First-principles data

## reduced-density amorphous InGaZnO4 (ρ = 4.75 g cm⁻³), hydroxyl's O at interstitial H (charge -1; with two electrons trapped on metals)
r2SCAN results
remark: such values missed their lab check; a learned potential made the glass; some sites may ionize in a larger cell; some sites include a lasting rearrangement of the glass; most sites are probably less stable than at charge +1
size of the quadrupole coupling C_Q of ¹⁷O (mean over 32 sites): 6.07 MHz
size of the quadrupole coupling C_Q of ¹⁷O (lowest of 32 sites): 4.14 MHz
size of the quadrupole coupling C_Q of ¹⁷O (highest of 32 sites): 7.80 MHz
scatter (1σ) of the size of the quadrupole coupling C_Q of ¹⁷O (over 32 sites): 0.83 MHz
size of the quadrupole coupling C_Q of ¹⁷O (mean over the 4 sites where it's bonded to 2 In and 1 Zn): 6.36 MHz
size of the quadrupole coupling C_Q of ¹⁷O (mean over the 6 sites where it's bonded to 1 In and 1 Ga): 6.12 MHz